compound, symmetry, method, result
GaInN₂, "I-42d, no. 122", r²SCAN, G 79 GPa; Young's modulus E 204 GPa
CuLi₃F₆, "R-3, no. 148", r2SCAN+U, bulk modulus K 60 GPa